Computed values

1. tetragonal LiCuAg<sub>2</sub>ZrSe<sub>4</sub> [P-42m, #111]: SevenNet-0 (machine-learned potential) Voigt–Reuss–Hill shear modulus 13.19 GPa, isotropic Young's modulus in the Voigt–Reuss–Hill (VRH) scheme 35.13 GPa, largest normal-mode wavenumber at the simulation cell's Brillouin-zone center 234.9 cm^-1, Poisson's ratio (Voigt–Reuss–Hill average) 0.331, polycrystalline longitudinal elastic wave velocity v<sub>l</sub> 3.206 km s⁻¹, speed of sound (shear waves, polycrystal) 1.610 km s⁻¹